Computed values

AlB₂N₃ (Cm), -2.4% biaxial strain in the (001) plane; rev-vdW-DF2; hole mass (harmonic mean over directions): 1.127 m_e; energy relative to the unstrained cell: 18.79 meV/atom; mean in-plane stress, positive in tension: -13.17 GPa
Ti₃CaBa₂O₉ (Cmmm); DFT-r2SCAN (remark: doubtful); hole mass (harmonic mean over directions): 1.191 m_e
GaCuSTe (I2₁2₁2₁), -1.6% biaxial strain in the (010) plane; DFT-PBE (remark: doubtful: the gap is so narrow that the bands may be inverted); hole mass (harmonic mean over directions): 0.116 m_e
HfSi3O8 (C2), -0.8% uniaxial strain along [001]; DFT-PBE (remark: doubtful); hole mass (harmonic mean over directions): 2.286 m_e
wurtzite CdS (P63mc), -2.4% biaxial strain in the (11-20) plane; DFT (LDA); hole mass (harmonic mean over directions): 0.309 m_e; energy relative to the unstrained cell: 7.365 meV/atom; mean in-plane stress, positive in tension: -1.895 GPa [experiment: unstrained CdS (wurtzite, P63mc): hole mass = 0.8 m_e]
CaCs₂H₂Cl₂ (P4/mmm); PBE+D3(BJ); hole mass (harmonic mean over directions): 3.317 m_e
TiAg₂Cs₂Te₄ (P4₂/mcm); DFT-PBEsol (remark: doubtful); hole mass (harmonic mean over directions): 0.386 m_e
ordered KCl₀.₂Br₀.₈ (I4/mmm); PBEsol+D3; hole mass (harmonic mean over directions): 1.429 m_e; shear modulus (Hill average): 8.20 GPa; Young's modulus (Hill average): 20.94 GPa; elastic constant C11: 26.04 GPa; elastic constant C12: 16.19 GPa